TlAs2O6 (P-31m), at 600 K by DFT-r2SCAN => frequency below which heat is carried in 100 nm grains (50%) 148 cm-1, frequency below which heat is carried in 100 nm grains (90%) 366 cm-1
CuGa3As2Te2 (P-4m2) by r2SCAN and r2SCAN+rVV10 => static dielectric constant 14.0
MgBeS2 (magnesium beryllium sulfide) (I-42d) by DFT-r2SCAN => largest longitudinal e 0.19 C/m², largest longitudinal d 2.1 pC/N, largest shear d 7.2 pC/N, size of hydrostatic d 0.0 pC/N, largest longitudinal g 32.8 mV m/N, largest thickness coupling k2 0.4 %
Zn2TeS (Cm) by DFT-r2SCAN (remark: signs depend on the cell's orientation) => Pockels coefficient (r11) -2.76 pm/V, Pockels coefficient (r23) 2.25 pm/V, Pockels coefficient (r42) 2.20 pm/V, Pockels coefficient (r53) 1.54 pm/V, Pockels coefficient (r31) 1.49 pm/V, Pockels coefficient (r51) -1.18 pm/V